DFT results

r2SCAN+rVV10 predicts that the reaction TiCl4 → TiCl3* + Cl* (dissociative adsorption) on bare (-111) surface of monoclinic HfO2 (1.31 nm² cell) has a change in the outward cell dipole on forming the adsorbed products, relative to the surface before the step of -0.41 e Å.